Within r2SCAN+rVV10, Ba5SrTe6 (No. 12) (T = 300 K) is found to have a phonon thermal conductivity (κph) of 5.8 W/(m·K), a lattice thermal conductivity without isotope scattering of 5.9 W/(m·K), a phonon thermal conductivity for a grain size of 100 nm of 4.0 W/(m·K), a thermal diffusivity α (lattice only) of 6.0 mm²/s, a volumetric heat capacity at constant volume of 0.97 MJ/(m³ K) and an anharmonic linewidth/frequency (heat-capacity-weighted, %) of 0.90.

Within r²SCAN, Ag2MnCr2S6 (No. 12) (T = 300 K) is found to have a lattice thermal conductivity κL in the a direction of 6.9 W/(m·K), a κph ∥ b of 6.8 W/(m·K) and a lattice thermal conductivity along the c axis of 4.5 W/(m·K).

Mg2SnSiP4 (No. 82) (T = 600 K) was studied in r²SCAN, where its phonon thermal conductivity (κph) equals 7.7 W/(m·K), its lattice thermal conductivity without isotope scattering equals 7.8 W/(m·K), its phonon thermal conductivity for a grain size of 100 nm equals 4.2 W/(m·K), its thermal diffusivity α (lattice only) equals 4.4 mm²/s, its volumetric heat capacity at constant volume equals 1.74 MJ/(m³ K) and its anharmonic linewidth/frequency (heat-capacity-weighted, %) equals 1.5.

Within r²SCAN, ruarsite (RuAsS) (No. 14) (T = 300 K) is found to have a lattice thermal conductivity κL in the a direction of 33 W/(m·K), a κph ∥ b of 29 W/(m·K) and a lattice thermal conductivity along the c axis of 34 W/(m·K).

Within r²SCAN, Sr4Ti5Si4O22 (C2/m) (at 600 K) is found to have a phonon thermal conductivity (κph) of 2.5 W/(m·K), a lattice thermal conductivity without isotope scattering of 2.5 W/(m·K), a phonon thermal conductivity for a grain size of 100 nm of 2.3 W/(m·K), a thermal diffusivity α (lattice only) of 0.83 mm²/s, a volumetric heat capacity at constant volume of 3.06 MJ/(m³ K) and an anharmonic linewidth/frequency (heat-capacity-weighted, %) of 5.5.

Within r2SCAN+rVV10, indium monosulfide (No. 194) (T = 300 K) is found to have a lattice thermal conductivity κL in the a direction of 14 W/(m·K), a κph ∥ b of 14 W/(m·K) and a lattice thermal conductivity along the c axis of 2.1 W/(m·K).

GaAlO2 (No. 166) (T = 300 K) was studied in r²SCAN (remark: These force constants put the top of the spectrum at 736 cm⁻¹, where frozen waves give 822, so the fit is doubtful), where its phonon thermal conductivity (κph) equals 38 W/(m·K), its lattice thermal conductivity without isotope scattering equals 38 W/(m·K), its phonon thermal conductivity for a grain size of 100 nm equals 23 W/(m·K), its thermal diffusivity α (lattice only) equals 13 mm²/s, its volumetric heat capacity at constant volume equals 2.88 MJ/(m³ K) and its anharmonic linewidth/frequency (heat-capacity-weighted, %) equals 1.1.

Within r2SCAN+U, tapiolite-(Mn) (manganese tantalate) (T = 300 K) is found to have a lattice thermal conductivity κL in the a direction of 6.7 W/(m·K), a κph ∥ b of 6.7 W/(m·K) and a lattice thermal conductivity along the c axis of 5.9 W/(m·K).

Within r2SCAN+U, CoAs2O6 (No. 162) (T = 300 K) is found to have a lattice thermal conductivity κL in the a direction of 24 W/(m·K), a κph ∥ b of 24 W/(m·K) and a lattice thermal conductivity along the c axis of 12 W/(m·K).

Within r²SCAN, Sc5Ge4 (No. 62) (T = 600 K) (remark: metallic, and in good metals electrons carry most of the heat; by PBEsol, their part is 4.6 W/(m K) at 300 K; the lattice part leaves out scattering by electrons, so may be too high) is found to have a lattice thermal conductivity κL in the a direction of 1.4 W/(m·K), a κph ∥ b of 1.5 W/(m·K) and a lattice thermal conductivity along the c axis of 1.4 W/(m·K).

Within r²SCAN, gadolinium aluminate (No. 167) (T = 300 K) is found to have a lattice thermal conductivity κL in the a direction of 6.0 W/(m·K), a κph ∥ b of 6.0 W/(m·K) and a lattice thermal conductivity along the c axis of 7.1 W/(m·K).

Within r2SCAN+rVV10, CrPTeS3 (No. 12) (T = 600 K) is found to have a phonon thermal conductivity (κph) of 2.4 W/(m·K), a lattice thermal conductivity without isotope scattering of 2.4 W/(m·K), a phonon thermal conductivity for a grain size of 100 nm of 1.7 W/(m·K), a thermal diffusivity α (lattice only) of 1.4 mm²/s, a volumetric heat capacity at constant volume of 1.71 MJ/(m³ K) and an anharmonic linewidth/frequency (heat-capacity-weighted, %) of 2.4.